Simulation summary

## a Si dangling bond (backed by three O) with added F near the interface of SiO2 on Si(110) (model 2), 3.5 Å into the amorphous SiO2 from interface 1
r²SCAN results
remark: one site in one model; the site was built around H, so may be tight; a lower structure may be missing; not checked against measurements
energy of the passivation reaction with respect to free F₂ molecules, for a Fermi level at the center of the Si bandgap (negative values exothermic): -5.89 eV
reaction energy ΔE of defect + HF → passivated defect + 1/2 H₂ (Fermi level at Si midgap, negative when exothermic): -3.07 eV

## regular Si-Si bond with added F near the interface of Si₄O₅N₂ on Si(001), distance from interface 2 into the amorphous Si₄O₅N₂: 0.1 Å
r²SCAN results
remark: one site in one model; a lower state of another sort isn't counted; its depth differs with its charge; not checked against measurements
energy of the passivation reaction with respect to free F₂ molecules, for a Fermi level at the center of the Si bandgap (negative values exothermic): -3.11 eV
reaction energy ΔE of defect + HF → passivated defect + 1/2 H₂ (Fermi level at Si midgap, negative when exothermic): -0.30 eV